First-principles data

SnFCl [P4/nmm, #129]
functional: QSGW
computed direct gap Eg,dir: 5.041 eV

ZnGa2STe2Se [P1, #1]
functional: DFT-HSE06
computed direct gap Eg,dir: 1.868 eV